Simulation summary

1. a Si dangling bond (backed by three O) with added Cl near the interface of SiO2 on Si0.75Ge0.25(001) strained to Si, 3.6 Å into the amorphous SiO2 from interface 2: DFT (r2SCAN) (remark: one site in one model; the site was built around H, so may be tight; a lower structure may be missing; not checked against measurements) passivation reaction energy relative to Cl₂ molecules, with the Fermi level at Si₀.₇₅Ge₀.₂₅ midgap (negative if exothermic) -3.71 eV, ΔEr of passivation by HCl releasing 1/2 H₂ (ΔEr < 0 exothermic), EF = midgap of Si₀.₇₅Ge₀.₂₅ -2.75 eV
2. Si dangling bond (backed by one Ge, one O and one Si) with added Cl near the interface of SiO2 on Si0.5Ge0.5(001) strained to Si, 0.7 Å from interface 2 on the Si₀.₅Ge₀.₅ side: hybrid DFT (HSE06) (remark: one site in one model; the site was built around H, so may be tight; a lower structure may be missing; not checked against measurements) passivation reaction energy relative to Cl₂ molecules, with the Fermi level at Si₀.₅Ge₀.₅ midgap (negative if exothermic) -1.33 eV, ΔEr of passivation by HCl releasing 1/2 H₂ (ΔEr < 0 exothermic), EF = midgap of Si₀.₅Ge₀.₅ -0.35 eV
3. V_N–Cl complex near the pseudomorphic Al₀.₂₅Ga₀.₇₅N/GaN(0001) interface, in the GaN, 1.6 Å away from interface 1 with Al₀.₂₅Ga₀.₇₅N, gallium face (0001): DFT (r2SCAN) (remark: one site in one model; not checked against measurements) passivation reaction energy relative to Cl₂ molecules, with the Fermi level at GaN midgap (negative if exothermic) -1.38 eV, ΔEr of passivation by HCl releasing 1/2 H₂ (ΔEr < 0 exothermic), EF = midgap of GaN -0.41 eV
4. an O vacancy with added Cl near the interface of SiO2 on Si3N4, 0.2 Å into the amorphous Si3N4 from interface 1: DFT (r2SCAN) (remark: one site in one model; the defect moves or rebonds away from this site; not checked against measurements) defect passivation energy, Cl₂ molecule reference, mid-gap Fermi level of amorphous Si₃N₄ (negative = energy released) -1.22 eV, passivation energy relative to HCl less 1/2 H₂, EF at midgap of amorphous Si₃N₄ (negative if exothermic) -0.25 eV
5. Ga DB (As_3 back-bonds) with added Cl near the Al₂O₃/In₀.₅Ga₀.₅As(110) interface, 1.1 Å inside In₀.₅Ga₀.₅As from interface 1, the top In₀.₅Ga₀.₅As (110) surface capped by Al₂O₃: DFT (r2SCAN) (remark: one site in one model; the site was built around H, so may be tight; a lower structure may be missing; the passivant also bonds to other atoms; not checked against measurements) passivation reaction energy relative to Cl₂ molecules, with the Fermi level at In₀.₅Ga₀.₅As midgap (negative if exothermic) -1.90 eV, ΔEr of passivation by HCl releasing 1/2 H₂ (ΔEr < 0 exothermic), EF = midgap of In₀.₅Ga₀.₅As -0.94 eV
6. a Si dangling bond (backed by two Si and one O) with added Cl near the interface of HfSiO4 on Si(001), 0.7 Å into the Si from interface 1, the upper (001) face of Si against HfSiO4: hybrid DFT (HSE06) (remark: one site in one model; the site was built around H, so may be tight; a lower structure may be missing; not checked against measurements) ΔE_pass (molecular Cl₂ reference, EF at Si midgap, negative if exothermic) -2.56 eV, passivation energy with HCl, releasing 1/2 H₂ (negative if exothermic, Fermi level at Si midgap) -1.59 eV